DFT results

Task: estimate the r2SCAN+rVV10 result for a surface O atom (bonded to 2 Ti, and to Mo of the adsorbate; 0.3 Å above the adsorbate-free surface's top heavy atom) beside reacted MoOCl4 (split into Cl3MoO (on O and Ti) and Cl (on Ti)) on pristine (101) facet of anatase TiO$_2$ (surface coverage 0.86 nm⁻²) (remark: other products may be lower).
Answer: minimum O–Ti bond length 2.16 Å, longest O–Ti bond 2.41 Å and surface–adsorbate O–Mo bond length 1.78 Å